DFT results

With DFT (PBE), we obtain for V_{O}^0 in spinel ZnGa2O4 (Fd-3m) (28-atom cell) a computed widest gap near the Fermi level of 1.051 eV and a computed gap between filled and empty levels of 1.051 eV.